compound; symmetry; method; result
HgSbP; P3m1; r2SCAN+rVV10; theoretical band gap including spin-orbit coupling 0.00 eV
bismuth nickel manganese oxide (Bi2NiMnO6); P21/c; r2SCAN+U and HSE06; "strongest IR peak position 411 cm^-1; integrated molar absorption coefficient of the strongest IR band 1339 km/mol; total infrared absorption intensity 11193 km/mol; max. polar LO freq. 628 cm^-1"
InAs3O9; Cc; r2SCAN; "strongest IR peak position 855 cm^-1; integrated molar absorption coefficient of the strongest IR band 1144 km/mol; total infrared absorption intensity 7753 km/mol; max. polar LO freq. 1008 cm^-1"
NaMnVO4; Pnma; r2SCAN+U; "avg. on-site spring constant k of Na 55 N/m; avg. on-site spring constant k of Mn 125 N/m; avg. on-site spring constant k of V 789 N/m; avg. on-site spring constant k of O 225 N/m"